Within rev-vdW-DF2, CH3OH(a) → CH3(a) + OH(a) on the iridium (100) surface (remark: not checked against measurements) is found to have a ΔE_rxn (species adsorbed separately) of -0.68 eV.